Computed values

Formula & Space group & Method & Result \\
\hline
ILiMgTe & R3m, no. 160 & DFT (LDA) & lowest optical phonon at the zone centre (negative if imaginary) 31.49 cm⁻¹ \\
ordered Ga$_{0.2}$In$_{0.8}$As & Imm2, no. 44 & hybrid DFT (HSE06) & mean electron effective mass 0.03 m_e \\